DFT results

* Li3TaS4 in Pmn21: r2SCAN volume 18.0 Å³ per atom